Calculated properties

We ran PBEsol on CdZn3S2Se2 (P3m1) (at 8 GPa) and found that its calculated Eg^dir is 1.034 eV.

When CaZn2P2 (P-3m1) is calculated with WC, the calculated Eg^dir is 1.000 eV.

When Zn3Mn (P4/mmm) (under biaxial strain of +2.25% in the (100) plane) is calculated with revPBE, the electronic density of states near the Fermi level (within about 0.4 eV) is 0.456 states/eV per atom and the maximum local spin moment is 3.165 Bohr magnetons. Experiment gives unstrained Zn3Mn (α) an ordered moment of 2.5 μB (for Mn, neutron diffraction).

We ran r2SCAN on GeSi2O6 (C2) (under biaxial strain of -0.5% in the (001) plane) and found that its unit-cell parameter a is 8.607 Å, its b-axis length is 4.878 Å, its c is 5.505 Å, its volumetric mass density is 3.230 g/cm^3, its mean nearest-neighbour distance is 1.630 Å and its minimum first-shell distance around Si is 1.614 Å.

We ran HSE06 on CdZnSn2O6 (R3) and found that its calculated VBM–CBM gap is 2.73 eV.

We ran SevenNet-0 (machine-learned potential) on CoPtNi2 (Pmm2) and found that its arithmetic mean of the Voigt and Reuss shear moduli is 70.07 GPa, its polycrystalline Young's modulus (Hill) is 190.6 GPa, its polycrystalline Poisson's ratio ν (Hill average) is 0.360, its longitudinal sound velocity vl (polycrystalline) is 5.022 km/s, its aggregate shear-wave velocity VS is 2.350 km/s and its θD^el is 342.6 K.

When Cu3Au-type Ir3Hf is calculated with r2SCAN (remark: without LO-TO splitting), the maximum zone-center phonon frequency (no LO-TO splitting) is 176 1/cm.

When TaTiTe4 (P-3m1) is calculated with LDA, the average volume per atom is 25.0 Å³ per atom.

When PtSnS4 (P2/m) is calculated with GLLB-SC, the mh* (harmonic average over directions) is 0.535 mₑ.

When HfSSe (P3m1) is calculated with PBE+D3(BJ), the average volume per atom is 22.9 Å³ per atom.

We ran SCAN on a sheet of PdTaNbS6 (+6% uniaxial strain along a shortest lattice vector) and found that its electron affinity (EA) is 5.88 eV.

When MoTiN2 (P-3m1) (under biaxial strain of +1% in the (0001) plane) is calculated with LDA, the ⟨vF⟩ is 3.418 10⁵ m/s, the strain energy per atom is 4.077 meV/atom and the average in-plane stress (σxx + σyy)/2 (tensile > 0) is 6.791 GPa.

We ran PBE on calcite-type magnesium carbonate (under biaxial strain of +2% in the (0001) plane) and found that its lowest zone-centre optic mode frequency (negative when imaginary) is 196.7 1/cm, its ⟨ε∞⟩ is 2.742, its directionally averaged long-wavelength refractive index is 1.656 and its optical anisotropy Δn (ne − no) is -0.203. As measured, unstrained MgCO3 (magnesite, R-3c) has a refractive index of 1.65 (orientation-averaged, visible, relative to air) and a size of the birefringence of 0.191 (at 589 nm, uniaxial negative).

When InAlLaN3 (P3m1) is calculated with GW (G₀W₀@PBE), the calculated Eg^dir is 1.053 eV.

When PbBaTeSe (R3m) (+1% [0001] uniaxial strain, lateral dimensions fixed) is calculated with PBE, the calculated Eg^dir is 1.603 eV.

When WGeTi (C2/m) is calculated with MACE-MPA-0 (machine-learned potential) (remark: doubtful), the incompressibility is 181 GPa.

We ran GFN1-xTB (tight binding) on Si2GeSn (P3m1) (remark: without LO-TO splitting) and found that its maximum zone-center phonon frequency (no LO-TO splitting) is 375 1/cm.

When Sn3As4 (I-43d) is calculated with LAK (remark: doubtful: it includes the strain energy of another functional's geometry), the total-energy difference E − E_P63/m is -55.02 meV/atom.

We ran LAK on Co2RuAl (Fm-3m) (on the lattice of Co2FeAl) and found that its calculated VBM–CBM gap is 0.00 eV.

We ran PBE on a sheet of ReSSe (remark: doubtful) and found that its work function Φ is 4.22 eV.

We ran SevenNet-l3i5 (machine-learned potential) on CuPt-ordered In2PAs and found that its average volume per atom is 28.0 Å³ per atom.

We ran PBEsol0 on YCs2AsSe (P-6m2) and found that its calculated VBM–CBM gap is 0.89 eV.

We ran LDA on Sn2PdAg5 (Pmm2) and found that its E_f is -0.13 eV per atom.

We ran PET-OMAD-S (machine-learned potential) on Al4PSbAs2 (I-4) (under biaxial strain of +0.8% in the (001) plane) and found that its average volume per atom is 23.8 Å³ per atom.